DFT results

Al-site Ta in ScAl7N8 (space group Cm, no. 8) (ordered-alloy cell, site 2a, N coordination number 4, mean interatomic distance to these N atoms 1.91 Å) was studied in DD-RSH-CAM (remark: a charge may not be stable), where its lowest stable charge equals -2 e.
Within r2SCAN with HSE06 band edges, Al-site Ru in wurtzite aluminium nitride (remark: a charge may not be stable) is found to have a lowest stable charge of -3 e.
A Fe interstitial in α-aluminium oxide was studied in HSE06 (remark: a lower state may be missing; this method missed its lab check), where its lowest stable charge equals -2 e.
Y on Si's site in alpha-quartz SiO2 (space group P3221) was studied in DD-RSH-CAM (remark: a further charge may be stable; this method missed its lab check), where its lowest stable charge equals -1 e.
Cu on Ge's site in diamond-cubic Ge (space group Fd-3m) was studied in r2SCAN with HSE06 band edges (remark: a further charge may be stable; a charge may not be stable; this method missed its lab check), where its lowest stable charge equals -3 e.
Within HSE06, a C interstitial in rutile magnesium difluoride (remark: a lower state may be missing; the guest may have taken a host atom's site; a further charge may be stable; this method missed its lab check) is found to have a lowest stable charge of -3 e.
Within r2SCAN+rVV10 with HSE06 band edges, W-site Hf in 2H-tungsten(IV) selenide (space group P6_3/mmc, no. 194) is found to have a lowest stable charge of -2 e.
A C interstitial in In3AlAs4 (space group P-43m, no. 215) (ordered phase of the alloy) was studied in DD-RSH-CAM (remark: a lower state may be missing; this method missed its lab check), where its lowest stable charge equals 0.00 e.
Within HSE06, a W interstitial in InAl7N8 (space group Cm, no. 8) (ordered phase of the alloy) (remark: a lower state may be missing; a further charge may be stable; this method missed its lab check) is found to have a lowest stable charge of 0.00 e.
Be-site Cu in wurtzite beryllium monoxide (space group P6_3mc, no. 186) was studied in HSE06 (remark: a charge may not be stable; this method missed its lab check), where its lowest stable charge equals -3 e.
A Ta interstitial in 2H-molybdenum(IV) selenide was studied in r2SCAN+rVV10 with HSE06 band edges (remark: a lower state may be missing), where its lowest stable charge equals -1 e.
Within DD-RSH-CAM, Zr on Y's site in cubic Y2O3 (space group Ia-3) (on the 8a site with 6 O neighbours at a mean 2.28 Å) (remark: a lower state may be missing; the carriers may be the host's own; a charge may not be stable; a further charge may be stable; this method missed its lab check) is found to have a lowest stable charge of -1 e.